Calculations on the etch step Cl2(g) → Cl (on a further Ge) + Cl (on the site's own Ge and its neighbour Ge), with the surface's Ge-Ge and Ge-Ge (the named bond) parted (the first reaction of Cl2 near the Ge-Ge chain bond of (*Ge)(*GeH)2GeCl) on Ge(110):H (1 H per top Ge) (lateral cell size: 1.36 nm²) with r²SCAN+rVV10 yield a Cl-Cl distance at the transition state (a bond that the reaction breaks) of 2.34 Å.